First-principles data

DFT-HSE06 predicts that triclinic Au₂ZnSnS₃Se (P1, #1) has an E_f of -0.34 eV atom⁻¹.